Simulation summary

Q: What does r²SCAN+D4 give for LiB8N8 [P3m1, No. 156]?
A: The formation energy per atom is -1.2 eV per atom.

Q: What does r²SCAN+rVV10 give for ordered Mg0.25Cd0.5Zn0.25Te [I-4, No. 82]?
A: The formation energy per atom is -0.6 eV per atom.